Calculated properties

formula & space group & theory & nearest neighbours (Ge–O) [Å] & nearest neighbours (V–O) [Å] & nearest neighbours (Am–O) [Å] \\
\hline
AmGe2VO7 & C2 & r2SCAN+U & 1.74 & 1.96 & 2.30 \\